DFT results

Formula	Space group	Theory	Remark	Alloy formation enthalpy from the P41212 parent compounds LiAlO2 and LiGaO2 [meV atom⁻¹]
monoclinic ordered LiAl0.25Ga0.75O2	C2	DFT (LDA)	doubtful: it includes the strain energy of another functional's geometry	2.642